DFT results

formula; space group; system; method; remark; ²⁹Si Fermi contact term [MHz]; anisotropic HF interaction constant b for ²⁹Si (defined by A∥ = a + 2b) [MHz]
diamond cubic Si; Fd-3m; Pt in an interstitial position (Pt_i), charge +1, spin 1/2, about C2h symmetry, nucleus: Si with 4 Si at 2.32 to 2.37 Å, 3.91 Å from the atom with the most spin, mean of 4 alike; r²SCAN on HSE06 geometries; "probably depends on the cell's size; the isotropic part lacks core polarization"; -2.77; -2.25